First-principles data

CsNaMg<sub>2</sub>AsP [Imm2, No. 44] / HSE06 (remark: doubtful: it includes the strain energy of another functional's geometry) / energy relative to the composition-weighted average of CsNaMg<sub>2</sub>P<sub>2</sub> and CsNaMg<sub>2</sub>As<sub>2</sub> in their P4mm forms 0.900 meV atom⁻¹